Calculated properties

Experiment gives HfO2 (phase not stated) an electron affinity of 2.7 eV. When the (100) facet of hafnium oxide (HfO2) [Pca21, no. 29] (10.4 Å thin film) is calculated with PBEsol, the electron affinity is 3.2 eV.

Experimentally, In2O3 (Ia-3) has an electron affinity of 4.5 eV. When the (010) facet of Rh2O3(II)-type In2O3 (11.2 Å thin film) is calculated with PBEsol, the electron affinity is 6.1 eV.

We ran PBE on a (100) thin film of ordered Ga0.5Al0.5N (approximately 10 Å in thickness, {11-20}-oriented in the parent hexagonal frame, indium in place of the outermost aluminum) and found that its electron affinity is 4.0 eV.

Measurements on the (110) surface of GaP (F-43m) find an electron affinity of 3.45 eV (single crystal, (110) face, cleaved surface, approximate preliminary value, photoemission). When the (110) facet of gallium phosphide (GaP) (9.6 Å thin film) is calculated with PBEsol, the electron affinity is 4.5 eV.

When the (10-10) facet of ordered Mg0.5Zn0.5Se [R-3m, no. 166] (5.5 Å thin film) is calculated with PBEsol, the electron affinity is 4.2 eV.

When the (11-20) surface of Pb3S2Se [P-3m1] (8.4 Å film) is calculated with PBEsol, the electron affinity is 3.5 eV.

When a sheet of SbBr3 [R-3] (2 layers) is calculated with PBE+D3(BJ), the electron affinity is 4.2 eV.

We ran PBEsol on the (010) facet of ordered In0.25Ga0.75P [Cm, no. 8] (7.8 Å thin film) and found that its electron affinity is 4.2 eV.

When the (010) facet of ordered Cs0.8Rb0.2F [C2/m, no. 12] (4.3 Å thin film) is calculated with PBE, the electron affinity is 0.9 eV.

In the lab, SiO2 (amorphous) shows an electron affinity of 0.9 eV (300 K, approximate). We ran LDA on the (110) facet of beta-cristobalite SiO2 [I-42d, no. 122] (10.6 Å thin film) and found that its electron affinity is 4.7 eV.

We ran HSE06@PBE on a two-dimensional structure of HfSSe [P3m1, no. 156] (2 ML) (remark: doubtful) and found that its electron affinity is 4.7 eV.